DFT results

Compound	Space group	Functional	Result
CsAuBr4	P21/c	r²SCAN+rVV10	mean Bader effective charge QB of Cs 0.85 e; mean Bader effective charge QB of Au 0.53 e; mean Bader effective charge QB of Br -0.34 e
SnGaY₂Ge	Pmmn	r²SCAN	elastic stiffness constant C11 128 GPa; elastic stiffness constant C12 56.8 GPa; elastic stiffness constant C13 47.0 GPa; elastic stiffness constant C22 155 GPa; elastic stiffness constant C23 36.5 GPa; elastic stiffness constant C33 108 GPa
PtVHf₂N	P4/mmm	r²SCAN	volume-normalized absorption cross section of a small nanosphere in water (400–700 nm) 13 μm²/μm³; volume-normalized absorption cross section of a small nanosphere in water (700–1350 nm) 4.8 μm²/μm³
Ru₅Si₃	Pbam	r²SCAN	ε″ (interband, 3 eV) 19; ε″ (interband, 5 eV) 9.8
C8H8O2S2	P-1	r²SCAN+rVV10	magnitude of the S quadrupole coupling constant 30.0 MHz; position of the highest-frequency peak in the sulfur NQR spectrum 17.0 MHz
RbTlCaBr6	P-31c	r²SCAN+rVV10	mean Bader effective charge QB of Rb 0.86 e; mean Bader effective charge QB of Tl 1.18 e; mean Bader effective charge QB of Ca 1.56 e; mean Bader effective charge QB of Br -0.60 e
MgAgZn	P-6m2	r²SCAN	spectral extent of optical hyperbolicity 0.00 eV; mean interband ε″ (800–2500 nm) 43
Sn₄AlPt₁₅	P4/mmm	r²SCAN	resistivity–mean free path product along the worst axis 145 ×10⁻¹⁶ Ω m²
TlCdO(AsO4)	C2/c	r²SCAN	density of states effective mass for electrons 0.26 m0; NC (300 K) 3.3e+18 cm^-3; energy separation to the next conduction band 3.71 eV; effective mass (holes) 1.9 m0; density of states effective mass of holes 2.0 m0; effective density of states in the valence band at 300 K 7.3e+19 cm^-3
CuSO4·H2O	P-1	r²SCAN+U	largest sphere-integrated spin magnetic moment 0.77 Bohr magnetons
K₂N₂SO₅	Pnma	r²SCAN	energy above the hull (EAH) 306 meV/atom; cohesion energy 4.01 eV/atom; density ρ 2.58 g/cm3
CePb₂RbBr₈	P2/m	r²SCAN+U	magnetic polarization J 0.025 T
ZnMgTe₂	Pmc2₁	r²SCAN+rVV10	⟨V_Bader⟩(Mg) 7.5 Å^3; ⟨V_Bader⟩(Zn) 17.0 Å^3; ⟨V_Bader⟩(Te) 49.2 Å^3
Y8As3PSe3	R-3m	r²SCAN+rVV10	reflectance (λ = 450 nm) 27 %; reflectance (λ = 550 nm) 19 %; reflectance (λ = 633 nm) 20 %; reflectance (λ = 650 nm) 24 %
ZrLa₃Tl₃S₈	R3̄m	r²SCAN+rVV10	ab-plane hole mass 0.87 m0; hole eff. mass (c direction) 0.30 m0
Ti₆Ge₂Sb	P6̄2m	r²SCAN	mean Bader effective charge QB of Ti 0.99 e; mean Bader effective charge QB of Ge -1.93 e; mean Bader effective charge QB of Sb -2.05 e